First-principles data

- Ge on Zn's site with added H near the interface of amorphous HfO2 on amorphous InGaZn4O7, 1.7 Å into the amorphous InGaZn4O7 from interface 1: r²SCAN (remark: one site in one model; shallow levels aren't counted) stable defect charge from VBM to CBM of amorphous InGaZn4O7 3 e